| Compound | Case | Theory | Remark | r(O-Si) [Å] | Bond length between surface O and adsorbate Mo [Å] |
|---|---|---|---|---|---|
| low-cristobalite SiO2 (101) facet terminated by single silanols at 4.9/nm² | surface O atom (bonded to Si, and to Mo of the adsorbate; 0.3 Å below the adsorbate-free surface's top heavy atom) beside the adsorbed product of the step O-H* + MoOCl4 → O-MoCl4(OH)*, surface coverage 0.61 nm⁻² | r2SCAN+rVV10 | the product may have lower forms | 1.64 | 1.87 |